First-principles data

With r2SCAN with HSE06 band edges, we obtain for a germanium self-interstitial in chalcopyrite ZnGeAs₂ (growth conditions giving the lowest defect formation energy) a formation energy with the Fermi level at midgap of 3.46 eV.

With r2SCAN+rVV10 with HSE06 band edges, we obtain for Sb on W's site in 2H-WSe2 (space group P63/mmc) (in the growth that favours it most) a formation energy with the Fermi level at midgap of 3.26 eV.

Calculations on an interstitial lithium atom in SnO (space group Pmn2₁, No. 31) (growth conditions giving the lowest defect formation energy) with r2SCAN+rVV10 with HSE06 band edges yield a formation energy with the Fermi level at midgap of 1.30 eV.

With r2SCAN with HSE06 band edges, we obtain for a barium self-interstitial in BaSi₇P₁₀ (space group P1, No. 1) (growth conditions giving the lowest defect formation energy) (remark: further charges may be stable) a formation energy with the Fermi level at midgap of 3.69 eV.

Calculations on P on Sb's site in orthorhombic Sb2Se3 (space group Pnma) (site 4c at 0.03 0.25 0.17, in the growth that favours it most) with r2SCAN+rVV10 with HSE06 band edges (remark: further charges may be stable) yield a formation energy with the Fermi level at midgap of 0.37 eV.

With r2SCAN with HSE06 band edges, we obtain for a sulfur vacancy in rock salt MgS (growth conditions giving the lowest defect formation energy) (remark: further charges may be stable) a formation energy with the Fermi level at midgap of 0.48 eV.

With r2SCAN with HSE06 band edges, we obtain for zinc-site aluminum in ordered Hg₀.₅Cd₀.₂₅Zn₀.₂₅S (space group I4̄2m, No. 121) (growth conditions giving the lowest defect formation energy) a formation energy with the Fermi level at midgap of -0.53 eV.

With r2SCAN with HSE06 band edges, we obtain for an interstitial hydrogen atom in RhAs₂ (space group P2₁/c, No. 14) (growth conditions giving the lowest defect formation energy) (remark: further charges may be stable) a formation energy with the Fermi level at midgap of 1.67 eV.

With r2SCAN with HSE06 band edges, we obtain for scandium-site nickel in ScY₃O₆ (space group Ia3̄, No. 206) (growth conditions giving the lowest defect formation energy) a formation energy with the Fermi level at midgap of 0.90 eV.

With r2SCAN with HSE06 band edges, we obtain for calcium-site lanthanum in CaB₄S₇ (space group Pmn2₁, No. 31) (growth conditions giving the lowest defect formation energy) (remark: further charges may be stable) a formation energy with the Fermi level at midgap of 0.36 eV.

With r2SCAN with HSE06 band edges, we obtain for Cd on Zn's site in CdZn3O4 (space group Pmn21) (site 4b at 0.25 0.34 0.5, in the growth that favours it most) a formation energy with the Fermi level at midgap of 0.37 eV.

Calculations on a chlorine self-interstitial in Al₃DyCl₁₂ (space group P3₁12, No. 151) (growth conditions giving the lowest defect formation energy) with r2SCAN+rVV10 with HSE06 band edges yield a formation energy with the Fermi level at midgap of 0.41 eV.

With r2SCAN+rVV10 with HSE06 band edges, we obtain for antimony-site nitrogen in Mg₃Sb₂ (space group P3̄m1, No. 164) (growth conditions giving the lowest defect formation energy) a formation energy with the Fermi level at midgap of 1.61 eV.

Calculations on Se on S's site in InS (space group R3m) (site 3a at 0 0 0.5, in the growth that favours it most) with r2SCAN+rVV10 with HSE06 band edges yield a formation energy with the Fermi level at midgap of 0.04 eV.

Calculations on phosphorus-site selenium in InP (growth conditions giving the lowest defect formation energy) with r2SCAN+rVV10 with HSE06 band edges (remark: further charges may be stable) yield a formation energy with the Fermi level at midgap of -0.07 eV.

With r2SCAN+rVV10 with HSE06 band edges, we obtain for Se on Cl's site in C10Cl8 (space group P21/c) (site 4e at 0.47 0.5 0.16, in equilibrium with the phases into which the crystal would decompose) a formation energy with the Fermi level at midgap of 2.57 eV.